Simulation summary

Mg<sub>4</sub>Nb<sub>4</sub>Fe<sub>3</sub>RuNi<sub>4</sub> [No. 215] by r2SCAN -> energy of formation 0.03 eV per atom
Ca2Zn7Cu5Ge4 [Fmm2] by LDA (remark: doubtful: it includes the strain energy of another functional's geometry) -> energy of formation -0.21 eV per atom
Ni<sub>10</sub>SiGe [No. 2] by PBEsol -> energy of formation -0.26 eV per atom
Si<sub>3</sub>Ge<sub>2</sub>Sn [No. 119] by MS1 (remark: doubtful: it includes the strain energy of another functional's geometry) -> energy of formation 0.09 eV per atom